Computed values

* metal-ferroelectric-metal stack of (111)-oriented Pca2_1 ZrO₂ and Cr(111) electrodes at zero bias, 6 cation planes thick, bcc Cr strained to fit the film, abrupt single-domain model, polarization counted from cubic fluorite, at the interface that the polarization points toward: r2SCAN+rVV10 (remark: not checked against measurements; the electrode is strained by up to 6.5%; an electrode reconstructed) number of contacts from film O to electrode Cr, normalized by interface area 8.8 per nm², smallest interatomic separation between film-side O and electrode-side Cr 1.85 Å, interatomic distance averaged over O(film)···Cr(electrode) contacts 1.95 Å, number of contacts from film Zr to electrode Cr, normalized by interface area 30.6 per nm², smallest interatomic separation between film-side Zr and electrode-side Cr 2.74 Å, interatomic distance averaged over Zr(film)···Cr(electrode) contacts 3.29 Å